Task: estimate the r²SCAN+rVV10 result for NiSi2(110) on TaAs(103).
Answer: work of separation W_sep 1.65 J/m², minimum interfacial distance 2.27 Å and contact potential difference (CPD) -0.19 eV

Task: estimate the r²SCAN+rVV10 with HSE06 band edges result for Fd-3m MgAl2O4(111) on C2/c Nb2O5(100).
Answer: valence band lineup (film measured from the substrate) -0.11 eV and conduction band lineup (film measured from the substrate) 3.06 eV

Task: estimate the r²SCAN+rVV10 result for Sc2O2S(0001) on Na2PtO2(011).
Answer: work of separation W_sep 0.63 J/m², minimum interfacial distance 2.08 Å and dipole-induced potential shift at the interface 2.12 eV

Task: estimate the r²SCAN with HSE06 band edges result for Pt3Si in contact with GaAs(001) (remark: this method failed its lab check).
Answer: n-type Schottky barrier height 0.77 eV and p-type Schottky barrier height 0.45 eV